Calculated properties

- diffusion of the pair of substitutional Ag and a vacancy on Si sites along the (211) twin boundary in C11b MoSi2: RPBE (remark: not checked against measurements; may be too low, as the bulk's cell is small) E_segr vs the same defect in bulk MoSi₂ (<0 = bound) -3.11 eV